Crystal	Space group	Method	Mean distance d$_{avg}$ of the 12 nearest atoms from the Rh site [Å]
monoclinic RhCo$_2$	C2/m	PBE	2.601